Simulation summary

HSE06-D3(BJ)//r²SCAN+rVV10 gives the reaction O-H* + O-Sb(NMe2)2* → (O)2Sb(NMe2)* + HNMe2 (later ligand exchange; following O-H* + Sb(NMe2)3 → O-Sb(NMe2)2* + HNMe2; the grafted Sb is bonded to one O of the surface) on amorphous SiO₂ with a surface OH concentration of 4.1 per nm² (1.45 nm² cell) (remark: r2SCAN+rVV10 missed its lab check on barriers; may be largely strain; one patch of a glass that a learned potential made) an activation barrier of 0.22 eV, a reverse barrier (from the adsorbed products) of 0.19 eV and an overall barrier (largest rise from any state to a later one, desorption included) of 0.82 eV.
DD-PBE0 predicts that H at an interstitial site in amorphous In-Zn oxide (In:Zn = 1:3 at. ratio) (remark: a learned potential made the glass; not checked against measurements) has a standard deviation over sites of the lowest single-hop barrier (charge +1, the proton moves to another O) of 0.18 eV.